Simulation summary

hexagonal gallium nitride, N–B defect pair (N$_{i}$–B$_{Ga}$), charge +2, spin 1/2, about Cs symmetry, nucleus: Ga with 4 N at 1.91 to 1.94 Å, 4.05 Å from the atom with the most spin by HSE06 (remark: the isotropic part lacks core polarization) => isotropic ⁶⁹Ga hyperfine coupling a 16.0 MHz, axial ⁶⁹Ga hyperfine coupling b (A∥ = a + 2b) 1.93 MHz
atomic Cl adsorbed on fluorinated α-Al2O3(0001), with 15.3 bridging F per nm², coverage 0.73 per nm² by r2SCAN+rVV10 (remark: not checked against measurements) => adsorption energy (negative if bound) -0.14 eV, adsorption energy (against half a free Cl2 molecule) 1.17 eV
interstitial O$_{2}$ molecule in a-InGaZnO of composition In:Ga:Zn = 4:2:3, at a site beside a void where it rests at charge -1 as a superoxide ion, with O bonded to Zn at 2.10 Å, Zn at 2.17 Å, and O bonded to Zn at 2.05 Å, Zn at 2.48 Å, Fermi level at the conduction band minimum, against O2 gas by DD-PBE0 (remark: a learned potential made the glass; not checked against measurements, and a related check on crystals missed; without dispersion; one site in one model; includes a lasting rearrangement of the glass) => formation energy (charge -1) 0.34 eV
interstitial Y in amorphous Al$_{2}$O$_{3}$, charge +3, mean over cells by r2SCAN (remark: a learned potential made the glass) => Bader charge of Y (at the start of migration) 2.27 e, net spin moment (at the start of migration) 0 μB, distance from Y to its nearest atom (at the start of migration) 2.17 Å, strain energy of the glass (at the start of migration) 4.78 eV
Cp adsorbed on Si-terminated CoSi2(111) precovered with 2.0 Co(Cp) per nm², 1.49 nm² cell by rev-vdW-DF2 (remark: this method missed its lab check on clean surfaces; the clean surface's cell may differ in width) => change in adsorption energy from the clean surface (positive if weaker) 0.36 eV
InGaZnO$_{4}$ in the amorphous state, O atom (bonded to 2 In, 1 Ga and 1 Zn at 1.89 to 2.20 Å), defect-free, quenched sample 4 by r2SCAN with semicore states (remark: such values missed their lab check; a learned potential made the glass) => quadrupole coupling C_Q of ¹⁷O 2.27 MHz
reaction HNC⁺(g) → NH⁺(g) + C(g), parent molecule: hydrogen isocyanide by ωB97M-V//ωB97X-D3(BJ) (remark: not checked against measurements; a ground state's spin is unsure) => dissociation energy at 0 K 10.37 eV
the reaction CCH2CH2CCCHCHC* → CCH2CH2C* + CCHCHC* on Ir(111) precovered with 5.8 O per nm², 1.03 nm² cell by harmonic transition-state theory on optB88-vdW//rev-vdW-DF2 (remark: the same calculation in rev-vdW-DF2 missed its lab check on clean surfaces' barriers; the layer rearranges into a higher form than its reference, and a lower one may exist; the barrier may be too high, as the path starts above the reactants' lowest state) => log10 of the forward rate constant in s⁻¹ (200 °C) -2.8, log10 of the forward rate constant in s⁻¹ (300 °C) 0.1, log10 of the forward rate constant in s⁻¹ (400 °C) 2.1
gas-phase reaction TiCl3(O2CH) → TiHCl3 + CO2 by PBE0-D3(BJ) (remark: not checked against measurements) => activation enthalpy at 298 K (one step) 147.1 kJ/mol, activation entropy at 298 K and 1 bar (one step) -1 J/(mol K)
reaction 1/2 [RuF5]2(g) + 5/3 SiH3CH3(g) → Ru(s) + 5/3 SiF3CH3(g) + 5/2 H2(g) by optB88-vdW//rev-vdW-DF2 (remark: this method missed its lab check, putting depositions too far uphill) => electronic reaction energy -10.17 eV, reaction free energy with each gas at 1 bar (200 °C) -11.30 eV, reaction free energy with each gas at 1 bar (300 °C) -11.52 eV, reaction free energy with each gas at 1 bar (400 °C) -11.74 eV
free-standing HfO$_{2}$ slab (parent phase: monoclinic P21/c, orientation: (111), cation layers: 5), at +1.5% biaxial strain, bare by one-shot HSE06 on r2SCAN+rVV10 orbitals and geometries (remark: not checked against measurements; the k-mesh can miss a band edge) => electron affinity (from the bulk band edge, mean of both faces) 2.29 eV
amorphous InGaO_x (In/Ga = 3/1), O atom (bonded to 3 Ga; 2.85 Å from the defect) at an O vacancy (charge 0; the missing O was bonded to 1 In and 2 Ga; nearest metals Ga at 2.0 Å, In at 2.0 Å, Ga at 2.7 Å, Ga at 3.2 Å and In at 3.5 Å) by r2SCAN (remark: not checked against measurements; a learned potential made the glass; with the core hole its sign may differ) => initial-state O 1s binding-energy shift (relative to its element's mean in the defect-free film) -0.10 eV, initial-state O 1s binding-energy shift (relative to the same atom without the defect) -0.14 eV
tetragonal lead titanate (P4mm), substitutional C on the O site (CO), on the 2c site with 2 Ti neighbours at a mean 1.97 Å by HSE06 => distance from the C atom to its nearest neighbour, O (charge +4) 1.27 Å, displacement of the C atom from the lattice site (charge +4) 0.87 Å, distance from the C atom to its nearest neighbour, Ti (charge -2) 1.97 Å, displacement of the C atom from the lattice site (charge -2) 0.14 Å
gas-phase dissociation AlMe(SMe)⁻ → Al(SMe)⁻ + CH3 by ωB97M-V//ωB97X-D3(BJ) (remark: not checked against measurements) => dissociation energy at 0 K 2.87 eV
bare cubic TaN(100), recoil ejection of N from the surface, kick along the outward normal to the N atom, which has 5 N-Ta bonds to the surface and is outermost, 0.77 nm² cell at 0 K by r2SCAN molecular dynamics (remark: not checked against measurements; r2SCAN probably overstates the slab's magnetism) => outward kinetic energy left to the N once it has escaped (estimated after a recoil of 7.99 eV) 0.25 eV, outward kinetic energy left to the N once it has escaped (estimated after a recoil of 10.69 eV) 3.05 eV
amorphous InGaZnO_x (In/Ga/Zn molar ratio 2/2/1), Ga atom (bonded to 4 O at 1.82 to 1.97 Å), defect-free, quenched sample 4 by LAK on r2SCAN geometries (remark: such values missed their lab check; a learned potential made the glass) => quadrupole coupling C_Q of ⁷¹Ga 31.2 MHz
O2 adsorbed on Si-terminated NbSi2(10-12) by rev-vdW-DF2 (remark: some starts fell apart, so it may be short-lived) => shortest bond from adsorbate O to surface Nb 1.98 Å, shortest bond from adsorbate O to surface Si 1.69 Å, O-O bond length within the adsorbate 1.51 Å
3C-SiC (F-43m), Mn on C's site, charge +1, 2 unpaired electrons, Mn relaxed off the site, like an interstitial beside a vacancy, no free-carrier scattering by r2SCAN + T-matrix and Boltzmann transport (remark: this method missed its lab check on dopants that give free carriers; the defect's scattering is probably a little low; leaves out scattering by the defect's spin or reorientation; may not be converged in the phonon mesh; rough, as it's largely extrapolated to long waves) => lattice thermal conductivity at 300 K (1e21 defects/cm³) 81.6 W/(m K)
β-Si3N4(0001) with 6.0 NH2 and 6.0 NH per nm², O atom (in CH2O; bonded to C, and to Si of the surface; accepting an H bond from N) of reacted HCHO (turned into CH4NO (with NH2 from the slab, on Si)), coverage 0.67 per nm² by PBEsol ΔSCF on r2SCAN+rVV10 geometries (remark: its lab check passed, but had no case like this; other products may be lower) => core-level O 1s binding energy (from the vacuum level of the adsorbate-free surface, calibrated to one measured line) 535.64 eV
bixbyite indium oxide, substitutional S on the O site (SO), charge 0 by r2SCAN => Bader charge of In (mean over 3 atoms 2.4 Å from the defect's centre) 1.85 e, Bader charge of In (one atom 2.5 Å from the defect's centre) 1.85 e, Bader charge of O (mean over 2 atoms 2.9 Å from the defect's centre) -1.29 e, Bader charge of O (mean over 2 atoms 3.0 Å from the defect's centre) -1.29 e, Bader charge of O (one atom 3.1 Å from the defect's centre) -1.28 e, Bader charge of O (one atom 3.2 Å from the defect's centre) -1.28 e
rutile GeO2 (P42/mnm), In on Ge's site, charge -1, no free-carrier scattering, 1e20 defects/cm³, averaged over directions by PBEsol (partly with r2SCAN force constants) + T-matrix and Boltzmann transport (remark: the same calculation in r2SCAN missed its lab check on dopants that give free carriers; the defect's scattering is probably a little low) => reduction of the lattice thermal conductivity at 300 K 21 %, added thermal resistivity at 300 K 6.0 m K/kW
AlF$_{2}$/Rh(211) by rev-vdW-DF2 (remark: this method missed its lab check) => formation energy (against Al(s), HF(g) and H2(g)) -4.49 eV
Ruddlesden-Popper phase Ba$_{3}$Sn$_{2}$O$_{7}$, stress-free, space group I4/mmm, the ideal Ruddlesden-Popper cell's axes a ≤ b by PBEsol (remark: the same calculation in PBEsol on the r2SCAN+rVV10 structure missed its lab check) => optical permittivity along a 4.56, optical permittivity along b 4.56, optical permittivity along c 4.63
anatase TiO2 with 1 Y for Ti and 1 F for O in 16 formula units, lowest arrangement found, stress-free, space group Pm, the ideal anatase cell's axes a ≤ b, single domain at 0 K and fixed strain by r2SCAN+rVV10 with PBEsol's Born charges and ε∞ (remark: this method missed its lab check; the cell is polar, so this may be a frozen ferroelectric's response) => mean static permittivity 47.2, static permittivity along a 50.1, static permittivity along b 65.1, static permittivity along c 26.4